Q: What does r²SCAN+rVV10 give for an O atom (in F4HO2W; bonded to O and W) of the adsorbed product of the step O-WF5* + H2O2 → O-WF4(OOH)* + HF (earlier: WF6 binds at O-H and loses F as HF) on SiO2(101) (α-cristobalite, single SiOH: 4.9 nm⁻²) (coverage 0.61 × 10¹⁴ cm⁻²) (remark: the product may have lower forms)?
A: The length of the O–O bond is 1.39 angstrom, the d_O-W is 1.86 angstrom and the height above the topmost non-hydrogen atom of the adsorbate-free surface is 1.4 angstrom.

Q: What does PBEsol at r²SCAN's lattice give for interstitial O in MgO (space group Fm-3m) (charge +1, C2h symmetry)?
A: The O-O bond distance at the defect site is 1.370 angstrom.

Q: What does r²SCAN+rVV10 give for an O atom (in O2; bonded to O, and to As of the surface) of reacted O3 (split into O2 (on As and Ga) and O (on As and Ga)) on In0.5Ga0.5As(110) (clean surface) (coverage 0.69 × 10¹⁴ cm⁻²) (remark: the alloy is an ordered stand-in; other products may be lower)?
A: The length of the O–O bond is 1.47 angstrom, the distance from adsorbate O to the bonded surface As atom is 1.79 angstrom and the height above the topmost non-hydrogen atom of the adsorbate-free surface is 0.7 angstrom.